Zr$_2$Cu$_2$Al (Cmmm) | r²SCAN | reflectance (λ = 450 nm): 51 % | reflectance (λ = 550 nm): 54 % | reflectance (λ = 633 nm): 55 % | reflectance (λ = 650 nm): 56 %